formula, space group, theory, remark, result
Ti3Mo5, P4/mmm, mBEEF, doubtful: it includes the strain energy of another functional's geometry, formation energy -0.1 eV per atom
triclinic FeGe₂F₆, P-1, evGW0@r2SCAN, -, calculated band gap 4.3 eV